Computed values

crystal  system  method  result
intermediate in the aqueous cleavage of the Si-C bond of SiF3-CH3 (a cluster model of a low-k organosilicate) by HF2⁻  1 further explicit water, etchant at 1 mol/L, associative path; at this point: adduct  ωB97M-V/SMD//B3LYP-D4  Wiberg bond index of the Si–C bond to the leaving group 0.78; IAO net charge q(Si) of the central atom 1.96 e; partial charge on the leaving carbon from intrinsic atomic orbital analysis -0.95 e
the intermediate in the aqueous cleavage of the Si-C bond of Si(OH)F2-CH3 (a cluster model of a low-k organosilicate) by water  3 further explicit waters, in pure water, associative path; at this point: adduct  ωB97M-V/SMD//B3LYP-D4  Wiberg bond index of the Si–C bond to the leaving group 0.79; IAO net charge q(Si) of the central atom 1.89 e; partial charge on the leaving carbon from intrinsic atomic orbital analysis -0.94 e
the transition state in the aqueous cleavage of the Si-C bond of Si(OH)3-CH2SiH3 (a cluster model of SiC or SiCO) by water  no further explicit waters, etchant at 1 mol/L, direct path with no adduct; at this point: Si-O forms, Si-C breaks and H transfer  ωB97M-V/SMD//B3LYP-D4  Wiberg bond index of the Si–C bond to the leaving group 0.41; IAO net charge q(Si) of the central atom 1.89 e; partial charge on the leaving carbon from intrinsic atomic orbital analysis -1.10 e; Wiberg bond index (WBI) for the incipient Si–O bond 0.40
the intermediate in the aqueous cleavage of the Si-C bond of SiF3-CH3 (a cluster model of a low-k organosilicate) by acid hydrolysis with H3O⁺  1 further explicit water, etchant at 1 mol/L, associative path; at this point: adduct  ωB97M-V/SMD//B3LYP-D4  Wiberg bond index of the Si–C bond to the leaving group 0.83; IAO net charge q(Si) of the central atom 1.95 e; partial charge on the leaving carbon from intrinsic atomic orbital analysis -0.94 e; Si-O Wiberg bond order (new bond) 0.31